According to r²SCAN ΔSCF, the F–Re complex (F(S)–Re(Mo)) in 2H-MoS2 in No. 194 (2H polytype, at the measured lattice, charge 0, atom: Mo with 1 F at 2.14 Å and 5 S at 2.39 to 2.41 Å, 2.1 Å from the defect) (remark: such values missed their lab check, which had only other elements) has a change in molybdenum 3d binding energy from its perfect-crystal value of 0.21 eV, an initial-state Mo 3d binding-energy shift with respect to the pristine crystal of 0.28 eV and a screening contribution to the Mo 3d binding-energy shift with respect to the pristine crystal of -0.07 eV.
According to HSE06 (partly with r²SCAN force constants) + T-matrix and Boltzmann transport, interstitial Cr in zinc-blende GaAs in F-43m (charge +1, 5 unpaired electrons, no free-carrier scattering, 1e20 defects/cm³) (remark: the same calculation in r2SCAN missed its lab check on dopants that give free carriers; the defect's scattering is probably a little low; leaves out scattering by the defect's spin or reorientation) has a ⟨τph-def⁻¹⟩ at 0.5 THz of 0.021 ns⁻¹, a ⟨τph-def⁻¹⟩ at 1 THz of 0.56 ns⁻¹, a ⟨τph-def⁻¹⟩ at 1.5 THz of 8.1 ns⁻¹, a ⟨τph-def⁻¹⟩ at 2 THz of 63 ns⁻¹, a ⟨τph-def⁻¹⟩ at 3 THz of 32 ns⁻¹ and a ⟨τph-def⁻¹⟩ at 4 THz of 130 ns⁻¹.
According to rev-vdW-DF2, Nb_6/m-HfO2(-111) with 2.3 terminal OH/nm² and 2.3 bridging OH/nm² (unreacted with the surface) (remark: the same calculation in r2SCAN+rVV10 missed its lab check; rests on an intact structure that is metastable against reacting with the surface; the flat form isn't level) has an energy change on going from the flat-lying to the heaped or upright form of -1.34 eV.
At the BEEF-vdW on rescaled rev-vdW-DF2 geometries level, outward hopping of F atoms at the stepped (211) facet of Rh (least strongly bound atom of the F adlayer (5.6 nm⁻², 4 per cell), from its lowest-energy site within 2.15 Å below the surface to its lowest-energy adsorption site, other adatoms remaining on the surface) (remark: not checked against measurements; metastable, as a structure with a displaced host atom lies lower; the saddle leads to a state with a displaced host atom) shows an overall activation energy (no ZPE) of 0.00 eV.
According to r2SCAN, interstitial H in amorphous In-W oxide (In:W = 14:1) (charge -1, as a hydroxyl whose O is bonded to In at 2.12 Å, In at 2.21 Å, In at 2.34 Å, with the next O 1.63 Å from H) (remark: a learned potential made the glass; this method's wavenumbers just missed their lab check) has an O-H stretching mode frequency (harmonic) of 2822 cm^-1, an O–H bond length of 1.011 Å and a QB(H) of 0.62 e.
According to r²SCAN with HSE06 band edges, Mo on Al's site in Ga7AlAs8 in F-43m (an ordered alloy) (remark: spin-orbit coupling matters here, and is left out; less sure for a partly filled d or f shell; a charge may not be stable) has a (0/+) donor level above the valence band of 1.02 eV, a donor ionization energy (0/+) of 0.46 eV, an acceptor ionization energy (-/0) of 1.09 eV and a (-/0) acceptor level below the conduction band of 0.39 eV.
At the r²SCAN+rVV10 level, the reaction W-O + H2 → W-H + H-O of one molecule with one W-O bond in WO3 in the amorphous state (scission of a representative 2.02 Å bond, with 5 O around the attacked tungsten and 2 W subtending 170° at the leaving oxygen) (remark: a learned potential made the glass; its cells are open ones, with large voids) shows a zero-point vibrational energy correction for the pre-reactive complex with respect to the separated molecule and glass of 0.04 eV.
According to r2SCAN, an O vacancy with added 2 H near the interface of Hf0.5Zr0.5O2/SiO2 on Si(001) (interface 2, first SiO2/Hf0.5Zr0.5O2 contact, 0.1 Å inside a-Hf0.5Zr0.5O2) (remark: one site in one model; the defect moves or rebonds away from this site; includes a wider rearrangement of the stack; a lower state of another sort isn't counted; a lower structure may be missing; not checked against measurements) has a binding energy (positive if bound) relative to 2 separate atoms of interstitial H 4.8 Å into the amorphous Hf0.5Zr0.5O2 (Fermi level at the VBM of Si) of 1.05 eV and a binding energy (positive if bound) relative to 2 separate atoms of interstitial H 4.8 Å into the amorphous Hf0.5Zr0.5O2 (Fermi level at mid-gap of Si) of 1.05 eV.
At the r2SCAN level, interstitially incorporated Sn in amorphous LaAlO3 (net charge +4, Fermi energy at midgap, cell average over ground-state sites) (remark: not checked against measurements; a learned potential made the glass) shows an E_sol vs. bulk Sn of 1.80 eV and a formation energy with μ_Sn set to the energy of an isolated Sn atom of -1.33 eV.
At the LDA level, Hf0.5Zr0.5O2 (polar orthorhombic Pca2₁) doped with Sr on 6.25% of the cation sublattice and charge-balanced by vacancies on 3.12% of O sites (on a (001) polar-phase template at -2% epitaxial strain, in its own energetically favored orientation, one Hf15Zr15Sr2O62 quasirandom configuration) (remark: not checked against measurements) shows a pseudocubic short-axis length of 4.902 Å, an intermediate pseudocubic lattice constant of 5.115 Å and a maximum pseudocubic lattice parameter of 5.245 Å.
At the r²SCAN+rVV10 level, the etch step (*CH2)Si(CH3)3 + HF(g) + H2O(g) → *CH3 + H2O(g) + SiF(CH3)3(g) (HF breaking the last Si-C back bond, with H2O as the proton's relay) on low-cristobalite SiO2(101) carrying 4.9 single silanol (≡Si–OH) sites per nm² (1.63 nm² supercell) shows a change in zero-point energy from the adsorbed reactant to the transition state of -0.03 eV, a zero-point energy difference, transition state minus isolated reactants of 0.16 eV, a zero-point energy correction to the co-adsorption energy of the two reactant molecules of 0.19 eV and a ΔE_ZPE (separated reactants → separated products) of 0.10 eV.
At the optB88-vdW//rev-vdW-DF2 level, atomic silicon on the Ni-terminated (100) surface of δ-Ni2Si (lattice axes b < a < c), precovered with 3.8 SiCl per nm² (1.05 nm² surface supercell) (remark: the same calculation in rev-vdW-DF2 missed its lab check on clean surfaces) shows a formation energy w.r.t. SiH4(g) + H2(g) of -0.58 eV.
At the r²SCAN with semicore states level, an In atom (bonded to 6 O at 2.10 to 2.30 Å) in amorphous In-Ga-Zn oxide (In:Ga:Zn = 2:1:3) (defect-free, quenched sample 3) (remark: such values missed their lab check, which had only other elements; a learned potential made the glass) shows a C_Q (e²qQ/h) of ¹¹⁵In of -157 MHz.
At the r²SCAN on HSE06 geometries level, Ti on Al's site next to Y on Al's site in wurtzite AlN in P63mc (charge -1, spin 1, about Cs symmetry, nucleus: Al with 4 N at 1.84 to 1.90 Å, 3.15 Å from the atom with the most spin, mean of 2 alike) (remark: the isotropic part lacks core polarization) shows an a_iso(²⁷Al) of 6.83 MHz and an axial part b of the aluminum-27 hyperfine interaction (A∥ = A_iso + 2b) of 0.60 MHz.
At the r²SCAN+rVV10 level, a Si dangling bond (backed by two O and one Si) near the interface of SiO2 on Si(110) (1.4 Å into the amorphous SiO2 from interface 1, total charge 0, reaction: among the atoms of Si• + H2S, a step that breaks S-H and forms Si-H) (remark: one path at one site in one model; the products have a lower arrangement; not checked against measurements) shows an energy change from the isolated neutral dangling bond and gaseous H2S to the final state of 0.06 eV.
At the PBEsol on r²SCAN geometries level, a Mn-on-Si substitution (Mn(Si)) in iridium silicide IrSi in No. 62 (remark: not checked against measurements) shows a defect formation energy of dissolved Mn, chemical potentials fixed by bulk Mn and bulk Si of 2.57 eV.